Computed values

With r2SCAN meta-GGA, we obtain for AuGaO₂ (P6₃/mmc, no. 194) (at 600 kelvin) a lattice thermal conductivity κ_L of 10 W/(m K), an isotopically pure lattice thermal conductivity of 10 W/(m K), a phonon thermal conductivity for a grain size of 100 nm of 7.1 W/(m K), a phonon thermal diffusivity of 3.2 mm²/s, a ρc_v of 3.23 MJ/(m³ K) and a heat-capacity-weighted anharmonic linewidth (% of frequency) of 3.2.
With r2SCAN meta-GGA, we obtain for Fe₂Se₃S (Pm, no. 6) (at 600 kelvin) a lattice thermal conductivity along the a axis of 9.6 W/(m K), a κ_L,b of 14 W/(m K) and a κ_L,c of 9.6 W/(m K).
Calculations on Fe₁₄O₁₅ (P1̄, no. 2) (at 600 kelvin) with r2SCAN+U yield a lattice thermal conductivity along the a axis of 3.0 W/(m K), a κ_L,b of 3.1 W/(m K) and a κ_L,c of 3.1 W/(m K).
With r2SCAN meta-GGA, we obtain for Ti3P-type Ta₃Si (at 600 kelvin) (remark: metallic, and in good metals electrons carry most of the heat; by PBEsol, their part is 5.5 W/(m K) at 300 K; the lattice part leaves out scattering by electrons, so may be too high) a lattice thermal conductivity along the a axis of 5.3 W/(m K), a κ_L,b of 5.3 W/(m K) and a κ_L,c of 6.1 W/(m K).